At the MACE-MPA-0+D3(BJ) (machine-learned potential) level, Sr2GeO4 [P21/c] shows a ΔHf of -2.77 eV atom⁻¹.
At the LDA level, a sheet of InGa2TeSe2 [Cm] (1 layer) (remark: doubtful: it includes the strain energy of another functional's geometry) shows a ΔHf of -0.41 eV atom⁻¹.